1. α-cristobalite SiO2(101) with a single-silanol density of 4.9 nm⁻², reaction O-SiH2I* + N2O → O-SiHI(OH)* + N2 (oxidant's insertion; following O-H* + SiH2I2 → O-SiH2I* + HI; the grafted Si is bonded to one O of the surface), cell area 1.63 nm²: rev-vdW-DF2//r²SCAN+rVV10 (remark: not checked against measurements) activation barrier (from the adsorbed state) 1.73 eV, transition-state energy (relative to the separated reactants) 1.46 eV, reverse barrier (from the adsorbed products) 5.42 eV, overall barrier (largest rise from any state to a later one, desorption included) 1.73 eV